Calculated properties

| formula | symmetry | theory | tuned share of exact exchange at short range [%] | spread of the Wannier function that it's tuned on [Å²] |
|---|---|---|---|---|
| pyrochlore Y₂Ti₂O₇ | - | an optimally tuned hybrid (PBE-based) | 23.2 | 1.18 |
| BaCuScS₃ | Cmcm | an optimally tuned hybrid (PBE-based) | 29.7 | 2.41 |
| LiCdAsS₃ | Cc | an optimally tuned hybrid (PBE-based) | 28.5 | 2.18 |
| NaNbO₂(OH)₂ | Pc | an optimally tuned hybrid (PBE-based) | 22.6 | 1.11 |
| Tl₂BaF₄ | I4/mmm | an optimally tuned hybrid (PBE-based) | 52.1 | 2.28 |
| SnSbTe₂Cl | R3m | an optimally tuned hybrid (PBE-based) | 20.4 | 6.17 |
| CaAlGeH | P3m1 | an optimally tuned hybrid (PBE-based) | 17.6 | 4.69 |
| Rb₂MoSe₄ | Pnma | an optimally tuned hybrid (PBE-based) | 26.8 | 2.67 |
| Cs₃Bi₂Cl₉ | P-3m1 | an optimally tuned hybrid (PBE-based) | 39.6 | 2.12 |
| Li₂MgSnS₄ | I-4 | an optimally tuned hybrid (PBE-based) | 34.7 | 1.88 |
| Ruddlesden-Popper Ba₂SnO₄ | - | an optimally tuned hybrid (PBE-based) | 23.4 | 1.52 |
| Sr₂ScIn₃O₈ | Pmn2₁ | an optimally tuned hybrid (PBE-based) | 23.7 | 1.25 |
| CsYZnSe₃ | Cmcm | an optimally tuned hybrid (PBE-based) | 37.0 | 2.56 |
| SrZnSi₂O₆ | C2/c | an optimally tuned hybrid (PBE-based) | 33.6 | 0.92 |
| Si₁₂O₂₃ | P1 | an optimally tuned hybrid (PBE-based) | 45.5 | 6.34 |